We ran LAK on r2SCAN geometries on an O atom (bonded to 2 In and 1 Ga at 1.85 to 2.11 Å) in amorphous InGaZnO4 of low density (5.53 g/cm³) (defect-free, quenched sample 7) (remark: such values missed their lab check; a learned potential made the glass) and found that its C_Q(¹⁷O) is 3.59 MHz.